Computed values

crystal & space group & case & method & remark & result \\
\hline
L12 InLa3 & Pm-3m, #221 & (111) surface, slab thickness = 11.7 Å & DFT (r2SCAN) & doubtful & density of states within about 0.2 eV of the Fermi level 1.201 states/eV per atom \\
ordered RuGe0.25Si0.75 & R3, #146 & Ge_Si (q = 0), vs. pure elements, 32 atoms/cell & DFT (PBE) & doubtful: it includes the strain energy of another functional's geometry & defect formation energy 0.85 eV \\
InAlGa2O6 & R3 & - & DFT (r2SCAN) & - & mean electron mass 0.27 m_e \\
CaCdF4 & Pmmn, #59 & - & PET-MAD-S 1.6 (machine-learned potential) & - & shear modulus (Hill average) 32.98 GPa; Young's modulus (Hill average) 88.90 GPa; Poisson's ratio (Hill average) 0.348; longitudinal speed of sound in a polycrystal 5.434 km/s; transverse speed of sound in a polycrystal 2.626 km/s; elastic Debye temperature 371.6 K \\